First-principles data

NbCo2Al3 [P4/mmm], (110) surface, 8.0 Å film | DFT-r2SCAN | calculated electronic band gap: 0.00 eV
Ag2CsRbTe4Zr [P2, no. 3] | DFT-r2SCAN | cell length a: 6.591 Å | b: 6.579 Å | unit-cell edge length c: 8.247 Å
Ba5Bi2O2 [C2/m, no. 12] | DFT-PBEsol | harmonic mean of the directional hole effective masses: 0.983 m0
CuPd2Sc [P4/mmm, no. 123], point defect Cd_Pd, substitution level 1/16 | r2SCAN+D3(BJ)-ATM | energy of substitution: 2.36 eV
potassium hexafluoroosmate(V) (KOsF6) [R-3m, no. 166] | r2SCANh | highest spin moment of any atom: 2.336 Bohr magnetons | 50th-percentile optical transition energy: 10.54 eV
AlCr2O6Sc [R3, no. 146] | DFT-r2SCAN | cell length a: 5.015 Å | unit-cell edge length c: 13.59 Å
CaBi2O4 [Fdd2], (010) surface, 6.0 Å film | HISS+SOC | calculated lowest direct bandgap: 3.620 eV
CeCoSb2 [P4/nmm, no. 129] | DFT (LDA) | magnetic moment: 0.21 μB per atom
Mo2OsTe4 [P-1, no. 2] | DFT-PBEsol | formation energy from the elements: -0.25 eV atom⁻¹
chromium aluminum carbide (Cr2AlC) [R3m, no. 160], point defect Ti_Cr (site 2 of 2), substitution level 1/14 | vdW-DF2 (remark: doubtful: it includes the strain energy of another functional's geometry) | energy of substitution: -1.24 eV
CoCrGa2Ir2Ti2 [P-4m2, no. 115], vanadium-on-Cr substitution, substitution level 1/4 | DFT-r2SCAN (remark: doubtful) | spin polarization near E_F: 6.81 % | total spin moment per cell: 17.15 Bohr magnetons
Ge4Pd2Sc3 [C2/m, no. 12], neutral point defect Vac_Sc (13-fold site), 27-site supercell, all Δμ = 0 relative to the elemental phases | DFT-PBEsol | E_form: 3.30 eV
Hf3Ir3GaGe2 [P-62m] | PET-OMAD-S (machine-learned potential) | arithmetic mean of the Voigt and Reuss shear moduli: 84.57 GPa | polycrystalline Young's modulus (Hill): 221.3 GPa | second-order elastic constant C11: 322.1 GPa | second-order elastic constant C12: 132.8 GPa | second-order elastic constant C13: 142.6 GPa | second-order elastic constant C33: 257.9 GPa
Au9Ca2Sn [C2/m, no. 12], point defect Pd_Au (6-fold site), substitution level 1/27 | DFT-HSE06 | DOS within ~0.4 eV of E_F: 0.282 states/eV per atom
Au3MgZn4 [C2/m, no. 12], (010) slab, thickness t = 3.6 Å | BEEF-vdW | E_vac − E_F: 4.26 eV
Ge3SiTiW [C2, no. 5], (100) slab, thickness t = 4.2 Å | r2SCAN+SOC | calculated electronic band gap: 0.00 eV